The aluminum–magnesium complex (AlSi–MgSi) in 4H-silicon carbide (lowest formation energy configuration for each q) was studied in r²SCAN (remark: the pair may not be bound; not checked against measurements), where its relaxation volume ΔV_rel of the -2 charge state, Fermi energy at the valence band edge equals 11.4 Å^3, its V_rel (q = -2, EF = CBM) equals 10.7 Å^3, its rate of change of the formation energy with equibiaxial tensile strain in (001), charge -2, Fermi level at the top of the valence band equals -246 meV/%, its strain sensitivity of the defect formation energy under [100] uniaxial tensile stress, signed minimum over orientations (q = -2, Fermi level at VBM) equals -124 meV/% and its max ∂E_form/∂ε for [100] uniaxial stress, tension positive, maximum taken over orientations, charge state q = -2, εF = VBM equals -85 meV/%.

Interstitial K in cubic Sc2O3 in Ia-3 (in the lowest form on its migration path) was studied in HSE (remark: a rival form or path lies close; not checked against measurements), where its relaxation volume ΔV_rel of the +1 charge state, Fermi energy at the valence band edge equals 16.6 Å^3 and its V_rel (q = +1, EF = CBM) equals 17.9 Å^3.

The fluorine–germanium complex (FO–GeAl) in corundum (aluminium oxide) (lowest formation energy configuration for each q) was studied in r²SCAN (remark: not checked against measurements), where its relaxation volume ΔV_rel of the 0 charge state equals 11.6 Å^3, its dE_f/dε for biaxial strain in the (001) plane, tension positive, q = 0 equals -352 meV/%, its strain derivative of the defect formation energy for uniaxial stress along [100] (tensile strain positive), charge state 0, minimum over defect orientations equals -144 meV/% and its dE_f/dε for uniaxial stress ∥ [100] (ε > 0 in tension, q = 0, max. over orientations) equals -112 meV/%.

An interstitial bromine atom (Br(i)) in wurtzite beryllia in P6_3mc (lowest-energy structure on the migration pathway) was studied in r²SCAN (remark: a rival form or path lies close; not checked against measurements), where its relaxation volume ΔV_rel of the +1 charge state, Fermi energy at the valence band edge equals 26.6 Å^3 and its V_rel (q = +1, EF = CBM) equals 34.5 Å^3.